Computed values

amorphous SiO₂ with an OH coverage of 4.1 nm⁻², etch step (*O)3SiF + HF(g) + NH3(g) → (*O)2SiF2 + *OH + NH3(g) (HF breaking the Si-O back bond, with NH3 as the proton's relay), one Si at the site coordinated before the step to F at 1.59 Å and O at 1.60, 1.63 and 1.63 Å, 1.45 nm² simulation cell
functional: r2SCAN+rVV10
remark: not checked against measurements; a better way to the gas may need less; one patch of a glass that a learned potential made; one site of one small amorphous model; the reference surface relaxed to a lower form; the surface is metastable, as it has a lower form
ΔE_des of the gaseous product: 0.76 eV

reconstructed bare monoclinic HfO₂(001) with O then replaced by 2 Cl at 0.9 per nm², recoil ejection of Cl from the surface, 1.06 nm² slab at 0 K, outermost Cl launched along the outward normal, 1 bond to substrate Hf
functional: r2SCAN+rVV10 on r2SCAN geometries
remark: not checked against measurements
energy required to fully detach neutral Cl without re-optimisation of any atomic positions: 5.75 eV